First-principles data

Q: What does HSE06 give for Fe2Ru5Si in Pbam (remark: not the ground state)?
A: The formation energy is -0.16 eV/atom.

Task: estimate the RPA@r²SCAN result for BiGa2AlN4 in Fmm2.
Answer: energy relative to the I-4 order -0.068 meV/atom